{"compound": "conversion of surface-bound HCOOH to surface-bound COOH and one H adatom on Ru(0001) with acac preadsorbed at an areal density of 2.5 nm⁻²", "system": "1.59 nm² cell, acac: acetylacetonate", "method": "optB88-vdW//rev-vdW-DF2", "remark": "the same calculation in rev-vdW-DF2 missed its lab check on clean surfaces' barriers; any barrier to entering the layer is left out; the saddle is mainly another motion than the bond's breaking", "energy of the transition state relative to the gas-phase reactant [eV]": -0.50}
{"compound": "H2O* → OH* + H* reaction on toluene-precovered (1.1 toluene/nm²) Mo(110)", "system": "surface cell area 1.75 nm²", "method": "optB88-vdW//rev-vdW-DF2", "remark": "the same calculation in rev-vdW-DF2 missed its lab check on clean surfaces' barriers; any barrier to entering the layer is left out", "energy of the transition state relative to the gas-phase reactant [eV]": -0.22}